Computed values

## gas-phase reaction Sc(vinyl)Cl2 → ScCl2 + vinyl
PBE0-D3(BJ) results
Sc-C distance to the leaving ligand in the reactant: 2.097 Å
total Wiberg-Mayer bond order to the leaving ligand: 0.76
relaxed force constant of the bond that breaks: 223 N/m
Bader charge on the leaving ligand in the reactant: -0.54 e
electronic dissociation energy to unrelaxed fragments: 364 kJ/mol

## gas-phase reaction ScCl3(CO) → ScCl3 + CO
PBE0-D3(BJ) results
Sc-C distance to the leaving ligand in the reactant: 2.412 Å
total Wiberg-Mayer bond order to the leaving ligand: 0.36
relaxed force constant of the bond that breaks: 60 N/m
Bader charge on the leaving ligand in the reactant: 0.03 e
electronic dissociation energy to unrelaxed fragments: 72 kJ/mol

## the gas-phase reaction ScCp2(tBu) → ScCp2 + tBu
PBE0-D3(BJ) results
Sc-C distance to the leaving ligand in the reactant: 2.263 Å
total Wiberg-Mayer bond order to the leaving ligand: 0.64
relaxed force constant of the bond that breaks: 134 N/m
Bader charge on the leaving ligand in the reactant: -0.57 e
electronic dissociation energy to unrelaxed fragments: 274 kJ/mol

## the gas-phase reaction Sc(iPr)Cl2 → ScCl2 + iPr
PBE0-D3(BJ) results
Sc-C distance to the leaving ligand in the reactant: 2.122 Å
total Wiberg-Mayer bond order to the leaving ligand: 0.78
relaxed force constant of the bond that breaks: 190 N/m
Bader charge on the leaving ligand in the reactant: -0.47 e
electronic dissociation energy to unrelaxed fragments: 290 kJ/mol